We ran HSE06 with spin–orbit coupling on n-type conduction in half-Heusler TiIrAs and found that its peak thermoelectric power factor per relaxation time at 300 K for a thermopower magnitude of 100 μV/K or more is 21 ×10¹⁰ W/(m K² s).